DFT results

harmonic transition-state theory on rev-vdW-DF2 gives the elementary step Nb(CH2)(CH3)2Cl2* + * → Nb(CH3)2Cl2* + CH2* on Si-terminated NbSi2(10-12) (remark: this method missed its lab check on barriers; the surface itself rearranges; the barrier may be far too high, as the path may not begin at the reactant's lowest pose) a log10 of the site-normalized backward rate constant in s⁻¹ at unit coverages, 300 °C of -3.4.
PBE0-D3(BJ) gives gaseous S(OiPr)2 a total dipole moment of 1.30 D, a HOMO level of -6.16 eV, a computed E_gap (HOMO-LUMO) of 6.02 eV, a zero-point correction of 520.1 kJ mol⁻¹, a S° at T = 298 K of 438 J/(mol K) and a harmonic wavenumber of the strongest infrared band of 950 cm^-1.